Computed values

bare Pd(111), surface Pd atom (bonded to 2 H and 9 Pd, and to Si of the adsorbate; 0.2 Å above the adsorbate-free surface's top heavy atom) beside reacted SiH4 (split into SiH (on Pd) and 3 × H (on Pd)), coverage 0.95 per nm² by r2SCAN ΔSCF on r2SCAN+rVV10 geometries (remark: its lab check passed, but had no case like this; other products may be lower) → Pd 3d5/2 BE (vs. EF, one-point calibration to experiment) 336.21 eV, ΔEB(Pd 3d5/2) relative to the substrate line 1.12 eV, initial-state term of ΔEB(Pd 3d5/2) relative to the substrate line 0.50 eV, final-state contribution to the Pd 3d5/2 core-level shift relative to the substrate peak 0.62 eV